First-principles data

gas-phase silylation reaction NbCl5 + SiH4 → Nb(SiH3)Cl4 + HCl
functional: transition-state theory with Eckart tunneling on r2SCAN-D4//ωB97X-D3(BJ)
remark: not checked against measurements
log₁₀[k∞(100 °C)/(cm³ molec⁻¹ s⁻¹)]: -29.6
log₁₀[k∞(200 °C)/(cm³ molec⁻¹ s⁻¹)]: -26.0
log₁₀[k∞(300 °C)/(cm³ molec⁻¹ s⁻¹)]: -23.6
log₁₀[k∞(400 °C)/(cm³ molec⁻¹ s⁻¹)]: -21.9

gas-phase oxidative addition Rh(Me-amd)(CO)2 + H2 → RhH2(Me-amd)(CO)2, Me-amd: N,N'-dimethylacetamidinate
functional: transition-state theory with Eckart tunneling on PBE0-D3(BJ)//ωB97X-D3(BJ)
remark: the same calculation in ωB97M-V missed its lab check on rates; may be far slower at low pressure
log₁₀[k∞(100 °C)/(cm³ molec⁻¹ s⁻¹)]: -22.9
log₁₀[k∞(200 °C)/(cm³ molec⁻¹ s⁻¹)]: -20.5
log₁₀[k∞(300 °C)/(cm³ molec⁻¹ s⁻¹)]: -19.0
log₁₀[k∞(400 °C)/(cm³ molec⁻¹ s⁻¹)]: -17.9